Simulation summary

Crystal  Symmetry  Case  Method  Remark  Result
CrTa2B2  P4/mbm  Ga_B, 1 in 12  PBEsol  -  density of states within about 0.4 eV of the Fermi level 0.313 states/eV per atom
NbRhNi2  Pmmn  (100) surface, 8.5 Å film  r2SCAN  -  mean distance to the nearest neighbour 2.547 Å; distance between the film's outermost nuclei 6.402 Å; shortest distance between two atoms 2.531 Å
Zn2HgMg2Te5  Imm2  (100) face, 4.4 Å film  HSE06  -  computed smallest direct gap 3.003 eV
CuSO4  -  Cl_O (1-fold site) in a sheet, 1 in 16  SOGGA  not the ground state  net spin moment of the cell 3 μB; largest spin moment on one atom 0.533 μB
VTa8  I4/mmm  Hf_Ta (14-fold site), 1 in 24  r2SCAN+SOC  doubtful: it includes the strain energy of another functional's geometry  substitution energy 0.33 eV
CoNb2  -  film, in (101) orientation,, about 10 Å thick, with Ni for the outermost Co  SG4  -  computed band gap 0.00 eV
KMnCl3  P4/mbm  -  evGW0@r2SCAN  not the ground state  computed band gap 4.86 eV
ZnHg2Cd3Te6  P1  P_Te (site 6 of 6), 1 in 18  r2SCAN+rVV10  doubtful  substitution energy 1.36 eV